Simulation summary

dissociation step *RuCl(CO)3 → *RuCl(CO)2 + *CO on the (0001) facet of Ru | harmonic transition-state theory on optB88-vdW//rev-vdW-DF2 (remark: the same calculation in rev-vdW-DF2 missed its lab check on barriers; a ligand is bound by another atom than usual; an earlier saddle may be higher) | log10 of the forward rate constant in s⁻¹ (200 °C): 8.7 | log10 of the forward rate constant in s⁻¹ (300 °C): 9.7 | log10 of the forward rate constant in s⁻¹ (400 °C): 10.4
reaction Ir(MeCp)(cod)* → Ir(cyclo[C(CH2)CHCHCHCH])(cod)* + H* on Ir(211), cod: 1,5-cyclooctadiene | harmonic transition-state theory on optB88-vdW//rev-vdW-DF2 (remark: the same calculation in rev-vdW-DF2 missed its lab check on barriers; an adsorbate's ring lies on the surface, and has nearly left its metal) | log10 of the forward rate constant in s⁻¹ (200 °C): 7.0 | log10 of the forward rate constant in s⁻¹ (300 °C): 8.0 | log10 of the forward rate constant in s⁻¹ (400 °C): 8.8 | log10 of the backward rate constant in s⁻¹ (300 °C, per site at unit coverages): -0.2